First-principles data

transition-state theory on r²SCAN+rVV10 run on amorphous SiO₂ with 4.1×10¹⁴ OH/cm², reaction RuCpEt(CO)2 → Ru(C5H5)Et(CO)* + CO (RuCpEt(CO)2 = dicarbonyl(cyclopentadienyl)(ethyl)ruthenium) at a full inhibitor layer of acetic acid (bound by AcOH + OH* → C2H3O2* + H2O; 3.4 per nm²), less one molecule per cell,, at a gas pressure of 10 Pa, in a 1.45 nm² simulation cell (remark: not checked against measurements; an unconfirmed saddle; one patch of a glass that a learned potential made; the slab has a lower form; with estimated vibrations) finished: log10 of the prefactor of the reaction from the adsorbed state in s⁻¹ (250 °C) = 13.1, log10 of the rate constant of the reaction from the adsorbed state in s⁻¹ (250 °C) = -9.1
r²SCAN+rVV10 run on pristine Rh(111), tetrakis(dimethylamido)hafnium adsorbed, A = 0.99 nm² per cell (remark: crowded by its periodic images; r2SCAN+rVV10's magnetism here may be an artefact) finished: change in the cell's dipole moment on adsorption (positive if its positive end points outward) = 1.01 e Å, change in work function on adsorption = -1.87 eV, zero-point correction to the adsorption energy = 0.05 eV, harmonic entropy of adsorption (250 °C, 1 bar) = -301 J/(mol K)
rev-vdW-DF2//r²SCAN+rVV10 run on pristine Ru(0001), reaction Ru(EtCp)2 → C14H17Ru* + H* (by C-H scission; Ru(EtCp)2 = bis(ethylcyclopentadienyl)ruthenium) at a full inhibitor layer of chlorotrimethylsilane (bound by SiMe3Cl → SiC3H8Cl* + ½ H2; 2.5 per nm²), less one molecule per cell,, A = 1.57 nm² per cell (remark: not checked against measurements; the inhibitors move aside, over an unknown barrier) finished: transition-state energy (relative to the separated reactants) = 0.02 eV, activation barrier (from the adsorbed state) = 0.32 eV, shift of the transition-state energy by the inhibitor (inhibited less uninhibited surface, each at its best site) = 1.86 eV, reaction energy (from the separated reactants to the adsorbed products) = -0.60 eV
transition-state theory on r²SCAN+rVV10 run on amorphous Ta2O5 with 4.7 OH per nm², carrying the product of O-H* + Ru(acac)2(CO)2 → O-Ru(acac)(CO)2* + Hacac, H2 adsorbed, 1.27 nm² cell (remark: not checked against measurements; one patch of a glass that a learned potential made; the precursor's own reaction is doubtful; the reference surface relaxed to a lower form; the slab has a lower form) finished: log10 of the prefactor of molecular desorption in s⁻¹ (250 °C) = 12.4, log10 of the rate constant of molecular desorption in s⁻¹ (150 °C) = 12.5, log10 of the rate constant of molecular desorption in s⁻¹ (250 °C) = 12.5, log10 of the rate constant of molecular desorption in s⁻¹ (350 °C) = 12.4, log10 of the rate constant of molecular desorption in s⁻¹ (450 °C) = 12.4
optB88-vdW//r²SCAN+rVV10 run on clean (100) surface of TiN, hydridodimethylaluminium adsorbed on a full inhibitor layer of butanethiol (bound by BuSH → C4H9S* + ½ H2; 5.6 per nm²), less one molecule per cell,, A = 1.78 nm² per cell (remark: not checked against measurements; the reference layer relaxed to a lower form) finished: molecular adsorption energy (negative if bound) = -1.10 eV
transition-state theory on rev-vdW-DF2//r²SCAN+rVV10 run on amorphous HfO2 with 6.7 OH per nm², carrying the product of O-H* + MoO2Br2 → O-MoO2Br* + HBr, reaction MoO2Br* + H2 → MoHOBr(OH)*, 1.19 nm² cell, gas at 10 Pa (remark: not checked against measurements; one patch of a glass that a learned potential made; the product can fall back, so it assumes a further step that takes 1 s; with estimated vibrations) finished: log10 of the net rate per site in s⁻¹, ignoring competing reactions (150 °C) = -19.3, log10 of the net rate per site in s⁻¹, ignoring competing reactions (250 °C) = -17.9, log10 of the net rate per site in s⁻¹, ignoring competing reactions (350 °C) = -17.0, log10 of the net rate per site in s⁻¹, ignoring competing reactions (450 °C) = -16.3
transition-state theory on rev-vdW-DF2//r²SCAN+rVV10 run on pristine Pt(111), (cyclopentadienyl)tris(dimethylamido)hafnium adsorbed, at a gas pressure of 10 Pa, in a 1.07 nm² simulation cell (remark: this method missed its lab check on desorption; its electronic state is in doubt) finished: log10 of the equilibrium fractional coverage by the intact molecule, ignoring reactions (250 °C) = 0.0
transition-state theory on rev-vdW-DF2//r²SCAN+rVV10 run on pristine Cu(111), reaction Ru(EtCp)2 → Ru(EtCp)* + EtCp* (Ru(EtCp)2 = bis(ethylcyclopentadienyl)ruthenium) at a full inhibitor layer of p-toluidine (bound by toluidine → C7H8N* + ½ H2; 4.0 per nm²), at a gas pressure of 10 Pa, in a 1.48 nm² simulation cell (remark: not checked against measurements; a surface atom is drawn up, over an unknown barrier; from a constrained structure, not a true saddle; the inhibitors move aside, over an unknown barrier; with estimated vibrations) finished: log10 of the rate constant of the reaction from the adsorbed state in s⁻¹ (250 °C) = -23.6
transition-state theory on rev-vdW-DF2//r²SCAN+rVV10 run on (2×1) oxygen-covered Mo(110) surface (½ ML in threefold sites), reaction [C4H9S]* + Ru(EtCp)2 → EtCp* + [C4H9S]Ru(EtCp) (Ru(EtCp)2 = bis(ethylcyclopentadienyl)ruthenium) at a full inhibitor layer of butanethiol (bound by BuSH → C4H9S* + ½ H2; 5.0 per nm²), at a gas pressure of 10 Pa, in a 1.82 nm² simulation cell (remark: not checked against measurements; no saddle was found; the products lie above the transition state; with estimated vibrations) finished: log10 of the reaction probability per collision (250 °C) = -32.7
transition-state theory on HSE06-D3(BJ)//r²SCAN+rVV10 run on amorphous Al₂O₃ with 7.2×10¹⁴ OH/cm², reaction MoCl5 → MoCl4* + Cl* at a full inhibitor layer of (dimethylamino)dimethyl(3,3,3-trifluoropropyl)silane (bound by SiMe2(C2H4CF3)(NMe2) + H* → SiC5H10F3* + C2H7N; 1.8 per nm²), at a gas pressure of 10 Pa, in a 1.11 nm² simulation cell (remark: not checked against measurements; a product has no bond to the surface, and might desorb; a surface atom is drawn up, over an unknown barrier; an unconfirmed saddle; one patch of a glass that a learned potential made; other bonds change too; the slab has a lower form; with estimated vibrations) finished: log10 of the reverse rate constant in s⁻¹ (400 °C) = -1.4
transition-state theory on rev-vdW-DF2//r²SCAN+rVV10 run on (2×1) oxygen-covered W(110) surface (½ ML in threefold sites), reaction [C6H6N]* + Ru(EtCp)2 → EtCp* + [C6H6N]Ru(EtCp) (Ru(EtCp)2 = bis(ethylcyclopentadienyl)ruthenium) at a full inhibitor layer of aniline (bound by aniline → C6H6N* + ½ H2; 3.5 per nm²), less one molecule per cell,, at a gas pressure of 10 Pa, in a 1.70 nm² simulation cell (remark: not checked against measurements; a lower path may exist; an inhibitor lifts off the surface, over an unknown barrier; from a constrained structure, not a true saddle; the final products' energy is unknown; with estimated vibrations) finished: log10 of the net rate per site in s⁻¹, ignoring competing reactions (150 °C) = -32.2, log10 of the net rate per site in s⁻¹, ignoring competing reactions (250 °C) = -26.3, log10 of the net rate per site in s⁻¹, ignoring competing reactions (350 °C) = -22.2
transition-state theory on optB88-vdW//r²SCAN+rVV10 run on pristine cubic TaN(100), distorted, trichloro(cyclopentadienyl)hafnium adsorbed, A = 1.54 nm² per cell (remark: not checked against measurements; a structure isn't fully relaxed; its electronic state is in doubt; the ideal slab's distortion is peculiar to this cell) finished: Arrhenius activation energy of molecular desorption (250 °C) = 3.21 eV, log10 of the rate constant of molecular desorption in s⁻¹ (150 °C) = -18.8, log10 of the rate constant of molecular desorption in s⁻¹ (250 °C) = -11.5, log10 of the rate constant of molecular desorption in s⁻¹ (350 °C) = -6.6, log10 of the rate constant of molecular desorption in s⁻¹ (450 °C) = -3.0
HSE06-D3(BJ)//r²SCAN+rVV10 run on Si(100)-(2×1), with one NH2 and one H on each dimer, and every NH2 on the same side of the row, methoxo(methyl)bis(methylcyclopentadienyl)hafnium adsorbed, 1.18 nm² cell (remark: not checked against measurements; crowded by its periodic images) finished: molecular adsorption energy (negative if bound) = -0.91 eV
transition-state theory on r²SCAN+rVV10 run on β-Si3N4(0001) with 6.0 OH and 6.0 NH per nm², carrying the product of Mo(cht)(CO)3 → Mo(cht)(CO)2* + CO, reaction Mo(cht)(CO)2* + H2 → Mo(cht)(CO)(H2)* + CO, at a gas pressure of 10 Pa, in a 1.50 nm² simulation cell (remark: not checked against measurements; a lower path may exist; the precursor's own reaction is doubtful; the slab has a lower form) finished: log10 of the net rate per site in s⁻¹, ignoring competing reactions (150 °C) = -15.9, log10 of the net rate per site in s⁻¹, ignoring competing reactions (250 °C) = -12.3, log10 of the net rate per site in s⁻¹, ignoring competing reactions (350 °C) = -9.9, log10 of the net rate per site in s⁻¹, ignoring competing reactions (450 °C) = -8.1
transition-state theory on optB88-vdW//r²SCAN+rVV10 run on amorphous WO3 with 4.1 OH per nm² (a model of tungsten's native oxide), carrying the product of Mo(PhEt)2 → Mo(PhEt)* + PhEt, reaction Mo(PhEt)* + H2 → Mo(H2)* + PhEt, at a gas pressure of 10 Pa, in a 1.46 nm² simulation cell (remark: not checked against measurements; a lower path may exist; from a constrained structure, not a true saddle; one patch of a glass that a learned potential made; the precursor's own reaction is doubtful; with estimated vibrations) finished: Arrhenius activation energy of the reaction from the adsorbed state (250 °C) = 1.11 eV, log10 of the rate constant of the reaction from the adsorbed state in s⁻¹ (250 °C) = 1.5, log10 of the reaction probability per collision (250 °C) = -11.2
transition-state theory on optB88-vdW//r²SCAN+rVV10 (no better than guessing on published processes) run on bare Ru(0001) surface relative to amorphous SiO₂ with 4.1 OH nm⁻², initial uptake of bis(cyclopentadienyl)nickel with no inhibitor, precursor partial pressure 10 Pa (remark: r2SCAN+rVV10 missed its lab check on sticking probabilities; first steps on ideal surfaces, not a film's selectivity; one patch of a glass that a learned potential made; the slab has a lower form; this approach missed its lab check on selectivity; uptake on Ru(0001) may be too high) finished: log10 of the uptake rate on Ru(0001) over that on SiO2 (150 °C) = 3.7, log10 of the uptake rate on Ru(0001) over that on SiO2 (250 °C) = 3.7, log10 of the uptake rate on Ru(0001) over that on SiO2 (350 °C) = 3.7